DFT results

Q: What does OFR2 give for As1 S1 Sc2 (space group R-3m)?
A: The density of states within about 0.4 eV of the Fermi level is 0.406 states/eV per atom.

Q: What does r2SCAN+SOC give for a (110) slab of Li4 O5 U1 (space group I4/m) (slab thickness = 9.5 Å)?
A: The computed smallest direct gap is 2.208 eV.

Task: estimate the vdW-DF3-opt2 result for a (100) slab of Ga2 Y1 Zn2 (space group I4/mmm) (slab thickness = 6.1 Å) (remark: doubtful).
Answer: density of states within about 0.2 eV of the Fermi level 0.534 states/eV per atom

Q: What does PBE0-1/3 give for a vanadium atom occupying a Cd lattice site (site 4 of 4) in ordered Cd0.8Hg0.2Se0.2Te0.8 (space group Cm) (on 1 of 12 sublattice sites)?
A: The computed gap between filled and empty levels is 1.713 eV, the net spin moment of the cell is 3 μB and the largest spin moment on one atom is 2.701 μB.

Q: What does DFT (PBEsol) give for the (110) surface of SrCaSn (space group F-43m) (10.9 Å film)?
A: The electron affinity is 2.80 eV.

Task: estimate the DFT-LDA result for an atomically thin sheet of Hf1 S2 (space group R-3m) (3-layer slab).
Answer: ionization potential 6.51 eV

Task: estimate the r2SCAN meta-GGA result for a neutral P vacancy in TbRu4P12 (space group Im-3) (34-atom cell, from the pure elements).
Answer: defect formation energy 3.23 eV

Task: estimate the GFN1-xTB (tight binding) result for O12 Ta1 Ti5 (space group C2/m).
Answer: density of states within about 0.4 eV of the Fermi level 0.862 states/eV per atom

Task: estimate the r2SCAN+rVV10 result for a Hf atom occupying a vanadium lattice site in Co5 Sb5 V4 (space group I-4) (on 1 of 8 sublattice sites).
Answer: substitution energy -0.28 eV

Q: What does DFT-LDA give for CsRbMgFeH6 (space group P3m1)?
A: The shear modulus (Hill average) is 14.22 GPa, the Young's modulus (Hill average) is 35.89 GPa, the highest zone-centre vibration of the computed cell is 1685 cm⁻¹, the energy of mixing from Rb2MgFeH6 and Cs2MgFeH6 in the P-3m1 structure is 2.225 meV/atom, the Poisson's ratio (Hill average) is 0.262 and the longitudinal speed of sound in a polycrystal is 3.551 km/s.

Q: What does HSE06 hybrid DFT give for a neutral Y-on-In antisite (site 1 of 4) in In9 Mg1 Y2 (space group P4/mmm) (24-atom simulation cell)?
A: The density of states within about 0.4 eV of the Fermi level is 0.422 states/eV per atom.

Q: What does r2SCAN+D3(BJ) give for a Pb atom occupying a Bi lattice site (site 1 of 4) in Bi1 Br1 (space group P-1) (on 1 of 16 sublattice sites)?
A: The net spin moment of the cell is 1 μB and the largest spin moment on one atom is 0.327 μB.

Task: estimate the r2SCAN meta-GGA result for a (10-10) slab of ReB2-type WB2 (space group P6_3/mmc) (slab thickness = 7.6 Å).
Answer: surface energy 3.35 J/m²

Task: estimate the rVV10 result for As1 Cr1 S4 (space group C2/m).
Answer: energy of formation -0.38 eV per atom

Task: estimate the DFT-LDA result for a (110) slab of Ag7 Cu3 (space group P4mm) (slab thickness = 6.0 Å) (remark: doubtful: it includes the strain energy of another functional's geometry).
Answer: surface energy 1.41 J/m²

Task: estimate the DFT (PBEsol) result for the (110) surface of VMoFe2 (space group P4/mmm) (5.8 Å film) (remark: doubtful).
Answer: density of states within about 0.2 eV of the Fermi level 1.192 states/eV per atom, spin polarisation near the Fermi level -25.30 % and largest spin moment on one atom 1.174 μB

Q: What does r2SCAN-L give for an atomically thin sheet of Nb2 Se6 Ti1?
A: The work function is 5.06 eV.

Q: What does HSEsol give for a neutral Pd-on-Mg antisite (14-fold site) in Ag1 Mg4 Pd1 Pt2 (space group R-3m) (32-atom simulation cell)?
A: The density of states within about 0.4 eV of the Fermi level is 0.266 states/eV per atom.

Q: What does r2SCAN meta-GGA give for In6 O1 (space group R-3m)?
A: The lattice constant a is 8.323 Å and the lattice constant c is 21.41 Å.

Task: estimate the DFT-LDA result for Au5 Cu6 Zn1 (space group Immm).
Answer: density of states within about 0.4 eV of the Fermi level 0.280 states/eV per atom

Task: estimate the SevenNet-l3i5 (machine-learned potential) result for a neutral N interstitial in Ni1 Ta3 (space group Pm-3n) (nickel-rich, 32 atoms/cell).
Answer: defect formation energy -0.19 eV

Task: estimate the optB86b-vdW result for a (311) slab of Ga1 Mg3 (space group Pm-3m) (slab thickness = 11.7 Å).
Answer: computed band gap 0.00 eV

Q: What does rVV10 give for a neutral F interstitial in W2V2S5Se3 (space group P3m1) (36-atom cell)?
A: The density of states within about 0.4 eV of the Fermi level is 0.318 states/eV per atom, the spin polarisation near the Fermi level is -14.61 %, the net spin moment of the cell is 3.028 μB and the largest spin moment on one atom is 0.819 μB.

Task: estimate the HISS result for a (001) slab of Pt3 Sn4 (space group C2/m) (slab thickness = 10.8 Å).
Answer: computed band gap 0.00 eV

Q: What does r2SCAN+rVV10 give for a (010) slab of H1 K1 O1 (space group P2_1/c) (slab thickness = 5.9 Å)?
A: The surface energy is 0.47 J/m².

Q: What does DFT (PBEsol) give for a (010) slab of Ag1 Ca1 S3 Y1 (space group P2_1/m) (slab thickness = 7.8 Å)?
A: The electron affinity is 3.40 eV.

Task: estimate the r2SCAN meta-GGA result for BaAg2SiS2Te2 (space group C2).
Answer: hole mass (harmonic mean over directions) 0.472 m_e

Q: What does DFT (PBEsol) give for a thin (110)-oriented layer of Ba5 Ga1 Mg4 (thickness ≈ 9 Å, indexed as {110} in the underlying cubic cell)?
A: The lattice constant a is 5.858 Å, the lattice constant b is 21.84 Å, the mean distance to the nearest neighbour is 3.528 Å and the height between the outermost atoms is 6.139 Å.

Q: What does HSE06+D3 give for an atomically thin sheet of H2 S2 Sr1 (space group P-3m1) (4-layer slab)?
A: The cleavage energy is 0.21 J/m².

Q: What does HSE06 hybrid DFT give for a neutral missing Sr atom in Ga3 In4 Sr1 (space group P4/mmm) (32 atoms per supercell, pure elements as reference) (remark: doubtful: it includes the strain energy of another functional's geometry)?
A: The defect formation energy is 2.02 eV.

Task: estimate the HSE06 hybrid DFT result for the (010) surface of Ru3Pt2Ni (space group Cm) (5.4 Å film) (remark: doubtful: it includes the strain energy of another functional's geometry).
Answer: surface energy 2.21 J/m²

Q: What does DFT (PBEsol) give for a Zr atom occupying a Pu lattice site in C15 PuIr2 (on 1 of 8 sublattice sites)?
A: The substitution energy is 0.14 eV.